Simulation summary

Compound, Symmetry, Theory, Result
monoclinic Sc4SiSb, "C2/c, monoclinic", DFT (r2SCAN), net magnetic moment μ 0.4 μ_B/atom
monoclinic Rb2CaThTe4, "P2/m, monoclinic", r2SCAN+rVV10, electron density-of-states effective mass 1.0 m0; conduction band effective density of states Nc at 300 K 2.7e+19 cm⁻³; energy separation to the next conduction band 0.80 eV; effective mass of a hole (m*h) 0.99 m0; density of states effective mass of holes 1.2 m0; effective density of states at the valence band edge at 300 K 3.4e+19 cm⁻³